formula & case & theory & remark & result \\
\hline
polar orthorhombic (Pca21) ZrO2 with Gd on 6.25% of the cation sites and compensating vacancies on 1.56% of the O sites & (111) film at +2% biaxial strain, one quasi-random Zr30Gd2O63 cell & r2SCAN+rVV10 & not checked against measurements & lattice parameter a 5.318 Å; lattice parameter b 5.129 Å; unit-cell dimension along the c axis 5.162 Å \\
N on O's site in amorphous Ga-Zn oxide (Ga:Zn = 1:5) & at an O site originally bonded to Ga at 1.82 Å, Zn at 1.94 Å, Zn at 2.07 Å, Zn at 2.11 Å & HSE06 (relaxed in HSE06) & a learned potential made the glass; not checked against measurements, and a related check on crystals missed; one site in one model; includes a lasting rearrangement of the glass & (+/0) CTL below the CBM 0.69 eV; (0/-) CTL below the CBM 1.13 eV; (+/-) CTL above the VBM 1.68 eV; (+/0) CTL above the VBM 1.90 eV; (0/-) CTL above the VBM 1.45 eV \\
o-ZrO₂ (Pca2₁, polar) & film orientation (001), biaxial strain +1%, switching mode uniform, path via Pbcm with O through the cation planes & RPA@r2SCAN on r2SCAN+rVV10 geometries & not checked against measurements & ΔE_sw (switching barrier) 145.6 meV per formula unit \\
an O vacancy in amorphous In-Ga-Zn oxide (In:Ga:Zn = 4:2:3) & 168-atom sample no. 2 & r2SCAN + transition-state theory & a learned potential made the glass; not checked against measurements & log10 D (cm²/s) at 100 °C, E_F at the CBM, with trapping in charge state 0 -15.1; log10 D (cm²/s) at 200 °C, E_F at the CBM, with trapping in charge state 0 -12.1; log10 D (cm²/s) at 300 °C, E_F at the CBM, with trapping in charge state 0 -10.2; log10 D (cm²/s) at 400 °C, E_F at the CBM, with trapping in charge state 0 -8.9 \\
chd adsorbed on Si-terminated C49-TiSi2(021) (axes a < c < b) & chd: 1,3-cyclohexadiene & RPBE//rev-vdW-DF2 & the same calculation in rev-vdW-DF2 missed its lab check & adsorption energy ΔE_ads (exothermic negative) 0.01 eV; formation energy w.r.t. CH₄(g) + H₂(g) 7.27 eV \\
Si(110), with one H on each top Si atom & reaction Si-H* + PH2(tBu) → Si-PH2* + isobutane (PH2(tBu) = (tert-butyl)phosphine), 1.25 nm² cell, gas at 10 Pa & transition-state theory on rev-vdW-DF2//r2SCAN+rVV10 & this method missed its lab check on sticking probabilities; from a constrained structure, not a true saddle; with estimated vibrations & common logarithm of the forward reaction rate coefficient (per second, from the adsorbed state) at 250 °C -19.7 \\
reaction Ir(acac)(CO)2(g) + 3 HCOOH(g) → Ir(s) + 10 CO(g) + 13/2 H2(g) & acac: acetylacetonate & RPBE//rev-vdW-DF2 & this method missed its lab check, putting depositions too far uphill & reaction energy (electronic) 10.40 eV; Δ_rG at 200 °C, p_i = 1 bar for every gas 0.20 eV; Δ_rG at 300 °C, p_i = 1 bar for every gas -1.54 eV; Δ_rG at 400 °C, p_i = 1 bar for every gas -3.28 eV \\
cubic SrTiO₃ & point defect Si_O & r2SCAN with HSE06 band edges + a hydrogenic model with r2SCAN's band mass & the perfect host is probably unstable at 0 K; the host's gap is unsure & (+/0) CTL above the VBM 3.33 eV; (+/0) CTL below the CBM 0.00 eV \\